Calculated properties

crystal & symmetry & system & functional & remark & result \\
\hline
Ru & P63/mmc & free-standing 0.62 nm diameter [2-1-10] nanowire, 6 atoms per repeat, 300 K, current along the wire & r2SCAN & not checked against measurements; magnetic here, unlike the bulk, perhaps spuriously; functionals differ widely on its moments & ballistic conductance 3.91 G₀; ballistic conductance per cross-sectional area 1.01 ×10¹⁵ S/m²; ratio to the bulk's ballistic conductance per area 0.693; ratio to the bulk's conductivity (at the same constant relaxation time) 0.359; share of the ballistic conductance in the majority spin channel 37 % \\
TaN & P-6m2 & free-standing 1.76 nm thick (11-20) film, 12 atomic layers, 300 K, current along [0001] & PBEsol on rescaled r2SCAN geometries & not checked against measurements & ballistic conductance per width (Fermi level shifted by -0.2 eV) 7.28 G₀/nm; ballistic conductance per width (Fermi level shifted by -0.1 eV) 6.93 G₀/nm; ballistic conductance per width (Fermi level shifted by +0.1 eV) 6.66 G₀/nm; ballistic conductance per width (Fermi level shifted by +0.2 eV) 6.96 G₀/nm \\
gas-phase reaction BBr3 → BBr2 + Br & - & - & PBE0-D3(BJ) & not checked against measurements & bond dissociation enthalpy at 298 K 405.6 kJ/mol; reaction entropy at 298 K and 1 bar 144 J/(mol K) \\
a-SiO$_{2}$ (4.1 OH/nm²) & - & reaction O-H* + Ru(EtCp)2 → O-Ru(EtCp)* + EtCpH (Ru(EtCp)2 = bis(ethylcyclopentadienyl)ruthenium) at a full inhibitor layer of (diethylamino)trimethylsilane (bound by SiMe3(NEt2) + H* → SiC3H9* + C4H11N; 2.8 per nm²), in-plane cell area 1.45 nm², pressure of the gas 10 Pa & transition-state theory on HSE06-D3(BJ)//r2SCAN+rVV10 & not checked against measurements; from a constrained structure, not a true saddle; one patch of a glass that a learned potential made; the final products' energy is unknown; the slab has a lower form; with estimated vibrations & log10 of the net rate per site in s⁻¹, ignoring competing reactions (150 °C) -66.4; log10 of the net rate per site in s⁻¹, ignoring competing reactions (250 °C) -54.3; log10 of the net rate per site in s⁻¹, ignoring competing reactions (350 °C) -46.1 \\
hexagonal La$_{2}$O$_{3}$ & - & Rh$_{La}$ & r2SCAN & - & distance from the Rh atom to its nearest neighbour, O (charge +1) 1.88 Å; displacement of the Rh atom from the lattice site (charge +1) 0.97 Å; distance from the Rh atom to its nearest neighbour, O (charge 0) 1.88 Å; displacement of the Rh atom from the lattice site (charge 0) 1.03 Å; distance from the Rh atom to its nearest neighbour, O (charge -1) 1.97 Å; displacement of the Rh atom from the lattice site (charge -1) 1.09 Å \\
BeSe & F$\bar{4}$3m & hexagonal stacking band of 4 layers on (111), for the two interfaces together & HSE06 on r2SCAN geometries & not checked against measurements & fault energy 76.8 mJ/m² \\
Si(111):H with one H per top Si & - & etch step (*Si)SiF3 + H(g) → *Si• + SiHF3(g) (H• breaking the last Si-Si back bond), 1.15 nm² surface cell & RPBE//r2SCAN+rVV10 & not checked against measurements & reaction energy (from the separated reactants to the separated products) -1.39 eV; reaction energy (from the separated reactants to the adsorbed products, before desorption) -1.30 eV; desorption energy of the gaseous product -0.08 eV \\
LiIn & Fd$\bar{3}$m & geometry optimized at the r²SCAN level & HSE06 + Boltzmann transport with a constant mean free path & the same calculation in r2SCAN missed its lab check; the lattice has imaginary phonons at 295 K in one or more functionals; the mean Hall coefficient's sign depends on the scattering that is assumed & ordinary weak-field Hall coefficient at 295 K (negative if electron-like) -0.666 ×10⁻¹⁰ m³/C \\
amorphous multicomponent oxide with In, Ga and Zn cations in a mole ratio of 3:1:1 & - & O atom (neighbours Zn at 2.09 Å (which has 4 O), In at 2.14 Å (4 O), In at 2.15 Å (6 O), In at 2.33 Å (5 O); 2.88 Å from the defect) at an O vacancy (charge +1; the missing O was bonded to 4 In; nearest metals In at 2.1 Å, In at 2.2 Å, In at 2.5 Å, In at 2.6 Å and In at 3.6 Å) & HSE06 on r2SCAN geometries & a learned potential made the glass; the structure isn't a minimum in HSE06; this form is never the stable one in HSE06 & net s spin on the atom (in its PAW sphere) 0.004 electrons; net p spin on the atom (in its PAW sphere) 0.059 electrons \\
defect complex of an oxygen vacancy and an added chlorine atom near the a-SiO$_{2}$/a-InGaZnO$_{4}$ heterointerface & - & 1.6 Å into the a-SiO$_{2}$ from interface 1 & r2SCAN & one site in one model; shallow levels aren't counted; includes a wider rearrangement of the stack & stable charge across the gap of amorphous InGaZnO4 1 e \\
bond scission of adsorbed MoOCl that gives MoCl* and O* on molybdenum (321) & - & - & harmonic transition-state theory on rev-vdW-DF2 & this method missed its lab check on barriers & log10 of the forward rate constant in s⁻¹ (200 °C) 6.4; log10 of the forward rate constant in s⁻¹ (300 °C) 7.6; log10 of the forward rate constant in s⁻¹ (400 °C) 8.4; log10 of the backward rate constant in s⁻¹ (300 °C, per site at unit coverages) 6.1 \\
m-HfO$_{2}$ & - & Zr$_{Hf}$–O$_{i}$ pair, O site (3 × Hf, 2.04–2.14 Å), q = 0 & r2SCAN & such values missed their lab check & initial-state O 1s binding-energy shift from the perfect crystal (one atom 3.5 Å from the defect's centre, the highest in value of 3 sorts there) 0.08 eV; initial-state O 1s binding-energy shift from the perfect crystal (one atom 3.6 Å from the defect's centre) -0.09 eV; initial-state O 1s binding-energy shift from the perfect crystal (one atom 3.9 Å from the defect's centre) -0.02 eV; initial-state O 1s binding-energy shift from the perfect crystal (one atom 5.1 Å from the defect's centre) 0.14 eV \\
a-InGaZnO$_{4}$ & - & O atom (bonded to 1 In and 3 Ga; 2.75 Å from the defect) at an O vacancy holding one H (charge -1; as H on metal; the missing O was bonded to 1 In, 1 Ga and 1 Zn; nearest metals In at 1.9 Å, Ga at 2.1 Å, Zn at 2.1 Å, Ga at 2.8 Å and Ga at 3.2 Å) & HSE06 on r2SCAN geometries & such values missed their lab check; a learned potential made the glass; it may ionize in a larger cell; metals trap two of the electrons, and in HSE06 such forms are almost never as stable as charge +1 & quadrupole coupling C_Q of ¹⁷O 2.63 MHz \\
gaseous Ge(dmamp) & - & name: (1-dimethylamino-2-methyl-2-propoxo)germanium & binary-encounter-Bethe (BEB) theory on Hartree-Fock orbitals with an ωB97M-V threshold & not checked against measurements & total electron-impact ionization cross section at 8 eV 1.16 Å²; total electron-impact ionization cross section at 10 eV 1.89 Å²; total electron-impact ionization cross section at 12 eV 2.75 Å²; total electron-impact ionization cross section at 15 eV 4.49 Å²; total electron-impact ionization cross section at 20 eV 8.90 Å²; total electron-impact ionization cross section at 30 eV 15.8 Å² \\
solid InF$_{3}$ & R-3c & etch reaction InF3(s) + 3 HI(g) → InI3(g) + 3 HF(g) & ωB97M-V//r2SCAN+rVV10 & only r2SCAN+rVV10 has a lab check's verdict & overall reaction energy per atom removed 0.59 eV \\
GaP & - & Ti$_{Ga}$, lowest-energy structure taken separately for each charge & HSE06 & not checked against measurements & transition level above the valence band top at a hydrostatic volume change of -1.5% (+1/0) 0.573 eV; transition level above the valence band top at a hydrostatic volume change of +1.5% (+1/0) 0.561 eV; transition level above the valence band top at -2% biaxial strain in the (001) plane in the most favourable orientation (+1/0) 0.453 eV; transition level above the valence band top at +2% biaxial strain in the (001) plane in the most favourable orientation (+1/0) 0.394 eV; transition level above the valence band top at -1% strain under uniaxial stress along [110] in the most favourable orientation (+1/0) 0.499 eV; transition level above the valence band top at +1% strain under uniaxial stress along [110] in the most favourable orientation (+1/0) 0.526 eV \\
the gas-phase reaction Al(OSiMe3)3 → Al(OSiMe3)2 + OSiMe3 & - & - & a collision-limit estimate on ωB97M(2)//PBE0-D3(BJ) & not checked against measurements & log10 of an upper bound on the high-pressure rate constant in s⁻¹ (200 °C) -41.3; log10 of an upper bound on the high-pressure rate constant in s⁻¹ (300 °C) -30.5; log10 of an upper bound on the high-pressure rate constant in s⁻¹ (400 °C) -22.9 \\
TMA precursor adsorbed on bare RuAl(110) & - & molecular adsorption, coverage 1.00 nm⁻² & r2SCAN+rVV10 & - & deformation energy of the surface 0.31 eV; deformation energy of the adsorbate 2.06 eV; interaction energy of the deformed adsorbate and surface -4.52 eV; nonlocal dispersion term of the adsorption energy -0.48 eV \\
the Σ17 (334)[1-10] symmetric tilt grain boundary in rock-salt TiN & - & - & RPBE & not checked against measurements & work of separation 3.02 J/m² \\
gas-phase reaction Ir(dmamp)3 → Ir(dmamp)2 + dmamp & - & dmamp: 1-dimethylamino-2-methyl-2-propoxo & a collision-limit estimate on ωB97M-V//PBE0-D3(BJ) & not checked against measurements; the functionals disagree widely & log10 of an upper bound on the high-pressure rate constant in s⁻¹ (200 °C) -1.0; log10 of an upper bound on the high-pressure rate constant in s⁻¹ (300 °C) 3.2; log10 of an upper bound on the high-pressure rate constant in s⁻¹ (400 °C) 6.1 \\
shorted metal-ferroelectric-metal structure of Pca2_1 Hf$_{0.5}$Zr$_{0.5}$O$_{2}$(001) with Mo(110) as top and bottom electrodes & - & 8 cation planes thick, ordered alloy, bcc Mo strained to fit the film, abrupt single-domain model, polarization counted from cubic fluorite, with 1/2 O removed and 1/2 F added for each outermost cation at its top interface, at the top electrode & r2SCAN+rVV10 & this method missed its lab check; includes any change in the interface's bonding & change in the electron barrier on polarization switching (pointing away from the electrode minus toward it) 0.03 eV; change in the electron barrier on polarization switching (pointing away from the electrode minus toward it, scaled to a thick film) 0.03 eV; effective screening length 0.003 Å \\
polar orthorhombic Hf$_{0.5}$Zr$_{0.5}$O$_{2}$ (space group 29) with cation-site Y at 6.25% and compensating O vacancies on 1.56% of the O sublattice & - & in-plane lattice fixed to the polar phase's (001) plane at -3% biaxial strain, most stable orientation of this phase, one Hf$_{15}$Zr$_{15}$Y$_{2}$O$_{63}$ special quasirandom structure & r2SCAN & not checked against measurements & energy relative to the polar Pca21 film -60.2 meV per formula unit \\
freestanding Ga$_{2}$O$_{3}$ membrane with ($\bar{2}$01) faces and 6 cation layers, taken from the β polymorph (C2/m) & - & indexed with a = 12.2 Å, b = 3.0 Å, c = 5.8 Å, (2×1) slab, each surface with 6 adsorbed H$_{2}$O per 45 Å² & LDA on r2SCAN+rVV10 geometries & not checked against measurements; some molecules are loosely bound and turn easily; sensitive to the arrangement of H & magnitude of the difference between its faces' vacuum levels 0.01 eV \\
gas-phase reaction SiF3(hfac) → SiF3 + hfac & - & hfac: hexafluoroacetylacetonato & ωB97M(2)//PBE0-D3(BJ) & not checked against measurements & bond dissociation enthalpy at 298 K 450.3 kJ/mol \\
a-Al$_{2}$O$_{3}$ (7.2 OH/nm²) & - & reaction O-H* + Mo(PhEt)2 → O-Mo(PhEt)(PhEt·H)* (Mo(PhEt)2 = bis(ethylbenzene)molybdenum) at a full inhibitor layer of ethanol (bound by EtOH + OH* → C2H5O* + H2O; 5.4 per nm²), less one molecule per cell,, in-plane cell area 1.11 nm², pressure of the gas 10 Pa & transition-state theory on r2SCAN+rVV10 & not checked against measurements; a spectator ligand has slipped on or left its metal; an unconfirmed saddle; crowded by its periodic images; one patch of a glass that a learned potential made; the slab has a lower form; with estimated vibrations & log10 of the prefactor of the reaction from the adsorbed state in s⁻¹ (250 °C) 12.2; log10 of the rate constant of the reaction from the adsorbed state in s⁻¹ (250 °C) -12.0 \\
gas-phase reaction CH3CHCCCH2 → CH2CHCCCH2 + H & - & - & ωB97M-V//PBE0-D3(BJ) & - & reaction enthalpy at 298 K 323.7 kJ/mol \\
Rh(PF$_{3}$)$_{3}$* dissociation into Rh(PF$_{3}$)$_{2}$* and PF$_{3}$* on Rh(111) & - & - & r2SCAN+rVV10//rev-vdW-DF2 & the same calculation in rev-vdW-DF2 missed its lab check; a bond is so stretched that an adsorbate may be little more than its pieces; the path may not begin at the reactant's pose; no saddle, as the path falls straight to the products; the slab's lower magnetic state isn't used & energy of the proposed path's top above the adsorbed reactant 0.13 eV \\
cation-codoped polar orthorhombic ZrO$_{2}$ containing Zn (3.12% of cation sites) and Mo (3.12% of cation sites) & - & zero stress, one Zr$_{30}$ZnMoO$_{64}$ special quasirandom structure (SQS) & r2SCAN+rVV10 & - & effective coordination number of O 3.3; mean bond length of O 2.131 Å \\
the gas-phase dissociative electron attachment e⁻ + MoCpBr2 → MoCpBr⁻ + Br & - & - & ωB97M-V//ωB97X-D3(BJ) & not checked against measurements & thermochemical threshold energy at 0 K 2.28 eV \\
isolated Y⁰–Sn⁰ atom pair & - & energies in the center-of-mass system, collision at zero impact parameter, lowest state found & scalar-relativistic r2SCAN & not checked against measurements & distance of closest approach (at 1 eV) 2.133 Å; distance of closest approach (at 3 eV) 2.013 Å; distance of closest approach (at 10 eV) 1.789 Å; distance of closest approach (at 30 eV) 1.527 Å; distance of closest approach (at 100 eV) 1.213 Å; distance of closest approach (at 300 eV) 0.942 Å \\
the aqueous cleavage of the Si-Si bond of Si(SiH3)F2-SiH3 (a cluster model of silicon) by H2F3⁻ & - & 3 further explicit waters, etchant at 1 mol/L, associative path & ωB97M-V/C-PCM//B3LYP-D4 & this method missed its lab check; no saddle was found, so a constrained structure stands in for it & Gibbs energy of the first transition state relative to the separated reactants (Si-F forms and H transfer, 25 °C) 35.0 kJ/mol; Gibbs energy of the second transition state relative to the separated reactants (Si-Si breaks, 25 °C) 69.2 kJ/mol \\
the reaction Al(CH3CH(CH2)CH3)3* + TiCpCl3* → Al(CH3CH(CH2)CH3)3Cl* + TiCpCl2* on Al-terminated γ-TiAl(110) & - & - & harmonic transition-state theory on r2SCAN+rVV10//rev-vdW-DF2 & the same calculation in rev-vdW-DF2 missed its lab check on barriers; the energy of spin polarization is rev-vdW-DF2's; the program warned about an electronic state; only an estimate, as no saddle converged; the slab's lower magnetic state isn't used & log10 of the backward rate constant in s⁻¹ (300 °C, per site at unit coverages) -1.7 \\